{"formula": "scandium monosilicide (ScSi)", "sg": "Cmcm, no. 63", "case": "hop of a host Si atom into an adjacent Si vacancy, jump vector (0, 0, -1) in fractional coordinates, jump length 3.67 Å", "xc": "PBEsol", "remark": "not checked against measurements; not relaxed in its magnetic state", "migration energy Em [eV]": 3.48}
{"formula": "Al₂Ca", "sg": "Fd3̄m, no. 227", "case": "hop of a host Ca atom into an adjacent Ca vacancy, jump vector (0.25, 0.25, 0.25) in fractional coordinates, jump length 3.46 Å", "xc": "PBEsol", "remark": "not checked against measurements", "migration energy Em [eV]": 0.65}
{"formula": "gold (Au)", "sg": "Fm3̄m, no. 225", "case": "hop of a host Au atom into an adjacent Au vacancy, jump vector (0, 0.5, 0.5) in fractional coordinates, jump length 2.92 Å", "xc": "r2SCAN", "remark": "not checked against measurements", "migration energy Em [eV]": 0.52}
{"formula": "Ni3Si", "sg": "Pm-3m", "case": "jump of one host Ni atom into a neighboring Ni vacancy, 2.45 Å jump with fractional vector 0.5, 0, 0.5", "xc": "RPBE", "remark": "not checked against measurements; not relaxed in its magnetic state", "migration energy Em [eV]": 0.96}
{"formula": "copper (Cu)", "sg": "Fm3̄m, no. 225", "case": "exchange of a solute In atom with a neighboring Cu vacancy, jump vector (0, 0.5, 0.5) in fractional coordinates, jump length 2.53 Å", "xc": "r2SCAN", "remark": "not checked against measurements", "migration energy Em [eV]": 0.39}
{"formula": "Al6Re", "sg": "Cmcm", "case": "jump of one host Al atom into a neighboring Al vacancy, 2.69 Å jump with fractional vector 0, 0, 0.3, from the 8f Al site to an equivalent one", "xc": "r2SCAN", "remark": "not checked against measurements", "migration energy Em [eV]": 0.50}
{"formula": "dinickel silicide (Ni₂Si)", "sg": "Pnma, no. 62", "case": "hop of a host Ni atom into an adjacent Ni vacancy, jump distance 2.61 Å, (Δx, Δy, Δz) = (0.37, 0, 0.27) fractional, start: Ni on 4c, dNN(Ni-Si) = 2.32 Å, end: Ni on 4c, dNN(Ni-Si) = 2.29 Å", "xc": "RPBE", "remark": "not checked against measurements", "migration energy Em [eV]": 1.16, "reverse migration barrier [eV]": 1.15}
{"formula": "elemental silver (Ag)", "sg": "Fm3̄m, no. 225", "case": "exchange of a solute Ir atom with a neighboring Ag vacancy, jump vector (0, 0.5, 0.5) in fractional coordinates, jump length 2.9 Å", "xc": "PBEsol", "remark": "not checked against measurements", "migration energy Em [eV]": 1.42}
{"formula": "calcium disilicide (CaSi₂)", "sg": "R3̄m, no. 166", "case": "hop of a host Ca atom into an adjacent Ca vacancy, jump vector (0, 1, 0) in fractional coordinates, jump length 3.87 Å", "xc": "PBEsol", "remark": "not checked against measurements", "migration energy Em [eV]": 1.14}
{"formula": "Pt₂Al₃", "sg": "P3̄m1, no. 164", "case": "hop of a host Pt atom into an adjacent Pt vacancy, jump vector (0.33, 0.67, 0.67) in fractional coordinates, jump length 4.23 Å", "xc": "PBEsol", "remark": "not checked against measurements; the jump passes through an intermediate minimum", "migration energy Em [eV]": 2.54}
{"formula": "Ru", "sg": "P63/mmc", "case": "jump of one solute Sn atom into a neighboring Ru vacancy, 2.64 Å jump with fractional vector 0.33, 0.67, 0.5", "xc": "r2SCAN", "remark": "not checked against measurements", "migration energy Em [eV]": 0.89}
{"formula": "W", "sg": "Im-3m", "case": "jump of one solute In atom into a neighboring W vacancy, 2.74 Å jump with fractional vector 0.5, 0.5, 0.5", "xc": "PBEsol", "remark": "not checked against measurements", "migration energy Em [eV]": 0.44}
{"formula": "rhodium silicide (RhSi)", "sg": "Pnma, no. 62", "case": "hop of a host Si atom into an adjacent Si vacancy, jump vector (-0.5, 0, -0.39) in fractional coordinates, jump length 3.71 Å", "xc": "RPBE", "remark": "not checked against measurements", "migration energy Em [eV]": 2.55}
{"formula": "Mo", "sg": "Im-3m", "case": "jump of one solute W atom into a neighboring Mo vacancy, 2.73 Å jump with fractional vector 0.5, 0.5, 0.5", "xc": "PBEsol", "remark": "not checked against measurements", "migration energy Em [eV]": 1.48}
{"formula": "trimolybdenum silicide (Mo₃Si)", "sg": "Pm3̄n, no. 223", "case": "hop of a host Mo atom into an adjacent Mo vacancy, jump vector (0.5, 0.25, -0.25) in fractional coordinates, jump length 2.99 Å", "xc": "PBEsol", "remark": "not checked against measurements", "migration energy Em [eV]": 3.20}
{"formula": "Zr2Si", "sg": "I4/mcm", "case": "jump of one host Si atom into a neighboring Si vacancy, 2.65 Å jump with fractional vector 0, 0, -0.5", "xc": "PBEsol", "remark": "not checked against measurements", "migration energy Em [eV]": 1.62}
{"formula": "Rh", "sg": "Fm-3m", "case": "jump of one solute In atom into a neighboring Rh vacancy, 2.69 Å jump with fractional vector 0, 0.5, 0.5", "xc": "RPBE", "remark": "not checked against measurements", "migration energy Em [eV]": 0.65}
{"formula": "Nb", "sg": "Im-3m", "case": "jump of one solute In atom into a neighboring Nb vacancy, 2.86 Å jump with fractional vector 0.5, 0.5, 0.5", "xc": "RPBE", "remark": "not checked against measurements", "migration energy Em [eV]": 0.68}
{"formula": "Al₈Mo₃", "sg": "C2/m, no. 12", "case": "hop of a host Al atom into an adjacent Al vacancy, jump of 2.68 Å on the aluminum sublattice, from 4i (shortest contact 2.68 Å, to Al) to 4i (shortest contact 2.68 Å, to Al), displacement (-0.05, -0.5, 0.18) in units of the cell vectors, β = 101°", "xc": "RPBE", "remark": "not checked against measurements", "migration energy Em [eV]": 0.26, "reverse migration barrier [eV]": 0.72}
{"formula": "Al₃Hf", "sg": "I4/mmm, no. 139", "case": "hop of a host Al atom into an adjacent Al vacancy, Al(4d) → equivalent Al(4d) in the Al3Ti-type (D0_22) structure, d = 2.77 Å, jump vector (-0.5, -0.5, 0) in units of a, b, c", "xc": "PBEsol", "remark": "not checked against measurements", "migration energy Em [eV]": 0.66}
{"formula": "IrAl", "sg": "Pm3̄m, no. 221", "case": "hop of a host Al atom into an adjacent Al vacancy, jump vector (1, 0, 0) in fractional coordinates, jump length 2.99 Å", "xc": "PBEsol", "remark": "not checked against measurements", "migration energy Em [eV]": 2.40}
{"formula": "aluminum (Al)", "sg": "Fm3̄m, no. 225", "case": "exchange of a solute Ti atom with a neighboring Al vacancy, jump vector (0, 0.5, 0.5) in fractional coordinates, jump length 2.83 Å", "xc": "r2SCAN", "remark": "not checked against measurements", "migration energy Em [eV]": 1.33}
{"formula": "nickel monosilicide (NiSi)", "sg": "Pnma, no. 62", "case": "hop of a host Si atom into an adjacent Si vacancy, jump vector (-0.36, -0.5, -0.17) in fractional coordinates, jump length 2.64 Å", "xc": "PBEsol", "remark": "not checked against measurements", "migration energy Em [eV]": 0.98}
{"formula": "NiAl", "sg": "Pm-3m", "case": "jump of one host Ni atom into a neighboring Ni vacancy, 2.86 Å jump with fractional vector 1, 0, 0", "xc": "r2SCAN", "remark": "not checked against measurements", "migration energy Em [eV]": 2.82}